RPBE//PBE0-D3(BJ) predicts that the gas-phase reaction SiI2(CH3)2 → SiI2CH3 + CH3 (remark: not checked against measurements) has a heat of reaction, ΔH, at 298 K of 314.4 kJ mol⁻¹. GGA-PBEsol gives Ca-substituted wurtzite ZnO (33.3% cation-site substitution) (fully relaxed, one Zn32Ca16O48 SQS, uniform switching through the layered hexagonal (P6_3/mmc) structure) (remark: the same calculation in r2SCAN+rVV10 missed its lab check; real films switch at far lower fields) an intrinsic switching field from the maximum slope of the energy path, forward of 9.7 MV/cm and a backward intrinsic coercive field (maximum-slope estimate from the switching path) of 9.8 MV/cm. HSE06 (partly with r2SCAN force constants) + T-matrix and Boltzmann transport predicts that Ta replacing C (Ta_C) in 3C-SiC (space group F-43m, No. 216) (charge state +1, off-center Ta, free-carrier scattering neglected) (remark: the same calculation in r2SCAN missed its lab check on dopants that give free carriers; the defect's scattering is probably a little low; may not be converged in the phonon mesh; from a small supercell, whose images affect the defect strongly) has a κL at room temperature with 1 × 10¹⁷ defects/cm³ of 533 W/(m·K), a phonon heat conductivity for 1 × 10¹⁸ defects per cubic centimetre at room temperature of 489 W/(m·K), a lattice thermal conductivity at room temperature for a defect concentration of 1 × 10¹⁹ cm⁻³ of 339 W/(m·K) and a κ_latt(300 K) at a defect concentration of 1×10²⁰ cm⁻³ of 129 W/(m·K). DD-PBE0 gives the O-site F dopant in amorphous InGaZnO (In/Ga/Zn = 3/1/1) (Fermi level at Ec, μ referenced to ½E[F2] and ½E[O2]) (remark: a learned potential made the glass; not checked against measurements; some sites trap no further electrons) a std. dev. of formation energy over sites, q = +1 of 0.37 eV. RPBE gives V_O near the a-HfO2/a-Al2O3 interface (5.0 Å into the amorphous Al2O3 from interface 1, total charge 0, reaction: the O vacancy + H2 → 2 H on its cations) (remark: one path at one site in one model; may include a change elsewhere in the stack; not checked against measurements) an energy of the initial state with respect to the neutral site plus free H2 of 3.40 eV, a saddle-point energy relative to the neutral site and H2 at infinite separation of 4.19 eV and a FS energy referenced to the separated reactants, neutral site and gas-phase H2 of 0.41 eV. scalar-relativistic Hartree-Fock predicts that an isolated pair of neutral Li and Os atoms (lowest electronic state found, relative to the separate atoms) (remark: not checked against measurements) has a V(r = 0.125 Å) of 9476.5 eV, a V(r = 0.15 Å) of 6741.4 eV, a V(r = 0.2 Å) of 3719.0 eV, a V(r = 0.25 Å) of 2261.5 eV, a V(r = 0.3 Å) of 1481.1 eV and a V(r = 0.35 Å) of 1015.0 eV. HSE06 (partly with r2SCAN force constants) + T-matrix and Boltzmann transport gives Hf replacing Be (Hf_Be) in wurtzite BeO (space group P63mc, No. 186) (direction-averaged, defect charge +2, carrier-phonon scattering not included) (remark: the same calculation in r2SCAN missed its lab check on dopants that give free carriers; the defect's scattering is probably a little low; rough, as a distortion around the defect is nearly unstable) a defect concentration nd that lowers κL by 10% at room temperature of 3.1e+18 cm^-3 and a defect concentration nd that lowers κL by 50% at room temperature of 4.5e+19 cm^-3. harmonic transition-state theory on RPBE//rev-vdW-DF2 gives dissociation of adsorbed PH2 into PH* and H* on Si-terminated Mo3Si(110) a log10 of the forward rate constant in s⁻¹ at 200 °C of 10.0, a log10 of the forward rate constant in s⁻¹ at 300 °C of 10.5, a log10 of the forward rate constant in s⁻¹ at 400 °C of 10.9 and a log10 of the site-normalized backward rate constant in s⁻¹ at unit coverages, 300 °C of 8.4. CCSD(T)//ωB97X-D3(BJ) predicts that the gas-phase dissociative electron attachment e⁻ + norbornadiene → C7H7⁻ (SMILES C1=CC2C=C[C]1C2) + H (parent molecule: bicyclo[2.2.1]hepta-2,5-diene) (remark: not checked against measurements) has a 0 K thermochemical limit for the reaction of 3.97 eV. PBE0-D3(BJ)//ωB97X-D3(BJ) predicts that gas-phase dissociative attachment (e + Ir(SiH3)(CO)4 → SiH3⁻ + Ir(CO)4) (remark: not checked against measurements) has a 0 K thermochemical limit for the reaction of 1.50 eV. a mean-field microkinetic model on rev-vdW-DF2 (worse than guessing on published processes) gives thermal ALD of TiSi2 on Si-terminated C54 TiSi2(111) using Ti(C6H6)2 followed by SiH2Cl2 (doses: 10 Pa for 2 s then 100 Pa for 10 s, with 5 s purges) (remark: this model missed its lab check; the model has no sink for the precursor's carbon, so any that stays limits growth; saturation is unsure, as dense layers rebuild the surface; no growth of TiSi2, with solid SiC favoured; that may be false, as this functional puts deposition too far uphill) a net Si loading per cycle at T = 300 °C of 0.00 atoms/nm² and a net Ti loading per cycle at T = 300 °C of 0.00 atoms/nm². ωB97M-V//ωB97X-D3(BJ) predicts that gaseous AlF2Br (name: bromodifluoroaluminium) has an Al 3s character of the added electron's orbital in the geometry-optimised anion of 42 %, an Al 3p character of the added electron's orbital in the geometry-optimised anion of 27 %, a Br 4p character of the added electron's orbital in the geometry-optimised anion of 11 %, a F 2p character of the added electron's orbital in the geometry-optimised anion of 8 %, a fraction of the excess-electron orbital not spanned by the occupied free-atom shells at the anion equilibrium geometry of 11 % and a root-mean-square (RMS) radius of the orbital occupied by the extra electron in the geometry-optimized anion of 2.0 Å.